Simulation summary

MACE-MPA-0 (machine-learned potential) run on NiPS(110) surface (P2_1/c, monoclinic), 7.7 Å thick finished: surface energy = 0.68 J/m^2